| Crystal | System | Functional | Length of the new Si-Si bond in the product [Å] | Length of the new I-Si bond in the product [Å] |
|---|---|---|---|---|
| otherwise Cl-terminated Si(001)-(2×1) | reaction SiH2I2(g) → SiH2I* + I* (dissociative adsorption) at the two atoms of one dimer (bare Si and bare Si), surface cell area 2.36 nm² | r2SCAN+rVV10 | 2.36 | 2.45 |